First-principles data

bare (110) face of tungsten, reaction Hf(NMe2)4 → C8H23HfN4* + H* (by C-H scission; Hf(NMe2)4 = tetrakis(dimethylamido)hafnium) at a full inhibitor layer of ethanol (bound by EtOH → C2H5O* + ½ H2; 6.7 per nm²), less one molecule per cell,, 1.48 nm² cell, gas at 10 Pa | transition-state theory on optB88-vdW//r2SCAN+rVV10 (remark: not checked against measurements; assumes that the H is carried off; its electronic state is in doubt; the reference layer relaxed to a lower form; with estimated vibrations) | log₁₀ of the net reaction rate per surface site (s⁻¹) at 150 °C, side reactions ignored -12.7 | log₁₀ of the net reaction rate per surface site (s⁻¹) at 250 °C, side reactions ignored -11.6 | log₁₀ of the net reaction rate per surface site (s⁻¹) at 350 °C, side reactions ignored -10.8
amorphous Al2O3 with 7.2 OH per nm², reaction O-H* + Mo(NMe2)4 → O-Mo(NMe2)3* + HNMe2 (Mo(NMe2)4 = tetrakis(dimethylamido)molybdenum), 1.11 nm² cell, gas at 10 Pa | transition-state theory on optB88-vdW//r2SCAN+rVV10 (remark: r2SCAN+rVV10 missed its lab check on sticking probabilities; a lower path may exist; a lower, reacted state exists; a structure isn't fully relaxed; one patch of a glass that a learned potential made; the slab has a lower form) | log₁₀ of the net reaction rate per surface site (s⁻¹) at 150 °C, side reactions ignored 4.2 | log₁₀ of the net reaction rate per surface site (s⁻¹) at 250 °C, side reactions ignored 4.1 | log₁₀ of the net reaction rate per surface site (s⁻¹) at 350 °C, side reactions ignored 4.0 | log₁₀ of the net reaction rate per surface site (s⁻¹) at 450 °C, side reactions ignored 3.4
amorphous SiO$_{2}$ surface bearing 4.1 OH groups per nm², reaction Mo(CO)6 → Mo(CO)5* + CO at a full inhibitor layer of (dimethylamino)trimethylsilane (bound by SiMe3(NMe2) + H* → SiC3H9* + C2H7N; 2.8 per nm²), 1.45 nm² cell, gas at 10 Pa | transition-state theory on ωB97M-V//r2SCAN+rVV10 (remark: not checked against measurements; one patch of a glass that a learned potential made; the slab has a lower form; with estimated vibrations) | log₁₀ of the net reaction rate per surface site (s⁻¹) at 150 °C, side reactions ignored -17.1 | log₁₀ of the net reaction rate per surface site (s⁻¹) at 250 °C, side reactions ignored -13.9 | log₁₀ of the net reaction rate per surface site (s⁻¹) at 350 °C, side reactions ignored -11.7
bare (0001) face of ruthenium, reaction Hf(MeCp)2Me(OMe) → C14H19HfO* + H* (by C-H scission; Hf(MeCp)2Me(OMe) = methoxo(methyl)bis(methylcyclopentadienyl)hafnium) at a full inhibitor layer of butanethiol (bound by BuSH → C4H9S* + ½ H2; 5.7 per nm²), less one molecule per cell,, 1.57 nm² cell, gas at 10 Pa | transition-state theory on rev-vdW-DF2//r2SCAN+rVV10 (remark: not checked against measurements; an unconfirmed saddle; assumes that the H is carried off; with estimated vibrations) | log₁₀ of the net reaction rate per surface site (s⁻¹) at 150 °C, side reactions ignored -21.1 | log₁₀ of the net reaction rate per surface site (s⁻¹) at 250 °C, side reactions ignored -17.9 | log₁₀ of the net reaction rate per surface site (s⁻¹) at 350 °C, side reactions ignored -15.7
β-Si$_{3}$N$_{4}$(0001) surface terminated with 6.0 OH nm⁻² and 6.0 NH nm⁻², reaction N-H* + HfCl4 → N-HfCl3* + HCl, 1.50 nm² cell, gas at 10 Pa | transition-state theory on r2SCAN+rVV10 (remark: this method missed its lab check on sticking probabilities; a higher saddle may lie on the way; a lower path may exist; includes a surface proton's move; other bonds change too; the slab has a lower form; with estimated vibrations) | log₁₀ of the net reaction rate per surface site (s⁻¹) at 150 °C, side reactions ignored -17.6 | log₁₀ of the net reaction rate per surface site (s⁻¹) at 250 °C, side reactions ignored -12.1 | log₁₀ of the net reaction rate per surface site (s⁻¹) at 350 °C, side reactions ignored -9.9 | log₁₀ of the net reaction rate per surface site (s⁻¹) at 450 °C, side reactions ignored -8.6
clean TiN(100) surface, reaction EtSH → SH* + C2H5* (EtSH = ethanethiol), 1.16 nm² cell, gas at 10 Pa | transition-state theory on rev-vdW-DF2//r2SCAN+rVV10 (remark: this method missed its lab check on sticking probabilities; a lower path may exist; the product can fall back, so it assumes a further step that takes 1 s; with estimated vibrations) | log₁₀ of the net reaction rate per surface site (s⁻¹) at 150 °C, side reactions ignored -2.6 | log₁₀ of the net reaction rate per surface site (s⁻¹) at 250 °C, side reactions ignored -2.9 | log₁₀ of the net reaction rate per surface site (s⁻¹) at 350 °C, side reactions ignored -4.4 | log₁₀ of the net reaction rate per surface site (s⁻¹) at 450 °C, side reactions ignored -5.5
amorphous HfO2 with 6.7 OH per nm², reaction O-[C3H7Cl2Si]* + Hf(NMe2)4 → O-Hf(NMe2)3* + [C3H7Cl2Si]NMe2* (Hf(NMe2)4 = tetrakis(dimethylamido)hafnium) at a full inhibitor layer of trichloro(propyl)silane (bound by Si(nPr)Cl3 + H* → SiC3H7Cl2* + HCl; 2.5 per nm²), 1.19 nm² cell, gas at 10 Pa | transition-state theory on r2SCAN+rVV10 (remark: not checked against measurements; one patch of a glass that a learned potential made; other bonds change too; with estimated vibrations) | log₁₀ of the net reaction rate per surface site (s⁻¹) at 150 °C, side reactions ignored -28.0 | log₁₀ of the net reaction rate per surface site (s⁻¹) at 250 °C, side reactions ignored -23.9 | log₁₀ of the net reaction rate per surface site (s⁻¹) at 350 °C, side reactions ignored -21.3